Simulation summary

formula; symmetry; system; method; remark; net magnetic moment of the simulation cell (spin only) [μ_B]; largest single-site spin moment (m_max) [μ_B]
AlSb; F-43m; Ge substituting for Al, 1 in 27; AM05; doubtful; 0.249; 0.029
ZnMn₂SnO₆; R3; neutral manganese antisite on the tin site (Mn_Sn), 40-atom simulation cell; DFT (LDA); -; 35; 4.479
CsGaSe₂; C2; neutral cesium monovacancy (V_Cs), 32-atom simulation cell; r2SCAN+rVV10; -; 1; 0.093
tavorite LiFeSO4F; P-1; neutral S vacancy, 32-atom cell; r2SCAN+rVV10; doubtful: a reported test of magnetic order or of stability may not show what is said of it; 0.000; 3.947
Sr2Nb2O7; C2/m; neutral Nb vacancy, 33-atom cell; r2SCAN+D3(BJ); doubtful: the cell isn't fully relaxed; 3; 0.747
Mg₃Cd₂Zn₃Se₈; Pm; phosphorus atom occupying a selenium lattice site (P_Se) (site 7 of 8), 1-in-16 replacement; N12; doubtful: the moment doesn't fit the electron count, so bands are partly filled on this k-mesh; 0.778; 0.202
K₃TaSeTe₃; R3m; antimony atom occupying a tellurium lattice site (Sb_Te), 1-in-12 replacement; rMS-RPBEl; -; 0.999; 0.242
CaBi₂RuO₆; R3; neutral bismuth monovacancy (V_Bi) (site 1 of 2), 30-atom simulation cell; HISS; -; 9; 1.967